{"compound": "an O vacancy with added 2 H near the interface of nitrided SiO2 on the polar faces of 4H-SiC", "system": "0.9 Å into the amorphous SiO2 from interface 1, the Si face, (0001), of 4H-SiC against nitrided SiO2", "method": "DFT-r2SCAN", "remark": "one site in one model; the same calculation in HSE06 missed its lab check", "Et − Ev (+2/0), 4H-SiC [eV]": 0.23}